Computed values

1. thermal ALD of MoSi2 on Si-terminated hexagonal MoSi2(10-11) from MoH2Cp2, then Si2Cl6, then H2, doses: 10 Pa for 2 s then 100 Pa for 10 s then 100 Pa for 10 s, with 5 s purges: a mean-field microkinetic model on optB88-vdW//rev-vdW-DF2 (worse than guessing on published processes) (remark: this model missed its lab check; growth from the precursor alone may be false; the model has no sink for the precursor's carbon, so any that stays limits growth; self-limited growth, off the film's composition, with solid C favoured) net Mo growth per cycle at 400 °C 0.90 atoms/nm², net Si growth per cycle at 400 °C 0.42 atoms/nm²